the R-MnO2(001) surface (9.3 Å thick layer) was studied in PET-OMat-S (machine-learned potential) (remark: not the ground state), where its surface energy equals 0.66 J/m2. Within MACE-MPA-0+D3(BJ) (machine-learned potential), the Al3AsIn3P3Sb2(10-10) surface in P31m (6.3 Å thick layer) is found to have a surface energy of 0.54 J/m2. Within EAM (force field), the Ti(10-10) surface in P6/mmm (9.0 Å thick layer) is found to have a surface energy of 1.27 J/m2. Measurements on Ti (phase not stated) find a mean surface energy of 1.7 J/m² (high temperature, printed temperature unit doubtful). Within MACE-MPA-0+D3(BJ) (machine-learned potential), the (010) surface of lead zirconium titanium oxide Pb2ZrTiO6 in Amm2 (4.0 Å thick layer) is found to have a surface energy of 1.20 J/m2. The (11-20) surface of ScGaO3 in R3c (10.3 Å film) was studied in PET-OMAD-S (machine-learned potential), where its surface energy equals 1.33 J/m2. The (010) surface of Ag-Cu-Sn compound Ag2CuSn in P2_1/m (6.8 Å thick layer) was studied in PBE (remark: doubtful: it includes the strain energy of another functional's geometry), where its surface energy equals 0.65 J/m2. the L10 CuNi(110) surface in P4/mmm (10.5 Å thick layer) was studied in EAM (force field), where its surface energy equals 2.67 J/m2. Within PBE, the (001) surface of C54 TiGe2 in Fddd (8.7 Å film) is found to have a surface energy of 1.52 J/m2. Within PBEsol, the ordered Cd0.5Hg0.5Te(11-20) surface in R3m (9.2 Å thick layer) is found to have a surface energy of 0.22 J/m2. the AlAsB2P2(11-20) surface in P3m1 (5.2 Å thick layer) was studied in PBE, where its surface energy equals 0.98 J/m2. Within r2SCAN+SOC, the (0001) surface of niobium sulfide Nb3S4 in P6_3/m (6.7 Å thick layer) (remark: doubtful: it includes the strain energy of another functional's geometry) is found to have a surface energy of 1.12 J/m2. Within r2SCAN+rVV10, the ordered W0.5Mo1.5N(100) surface in Imm2 (8.4 Å thick layer) (remark: doubtful: it includes the strain energy of another functional's geometry) is found to have a surface energy of 2.53 J/m2. Within PBE, the ordered Hg0.5Zn0.5Se(11-20) surface in P3m1 (8.3 Å thick layer) (remark: doubtful: it includes the strain energy of another functional's geometry) is found to have a surface energy of 0.11 J/m2. the PtSn4-type IrSn4(001) surface (12.6 Å thick layer) was studied in rev-vdW-DF2 (remark: doubtful: it includes the strain energy of another functional's geometry), where its surface energy equals 0.99 J/m2. Within PBEsol, the (100) surface of Fe-Ni compound Fe4Ni in C2/m (5.7 Å thick layer) is found to have a surface energy of 3.19 J/m2. Within PBEsol, the ordered Mg0.5Zn0.5O(11-20) surface in R3m (9.8 Å thick layer) (remark: doubtful: it includes the strain energy of another functional's geometry) is found to have a surface energy of 1.39 J/m2.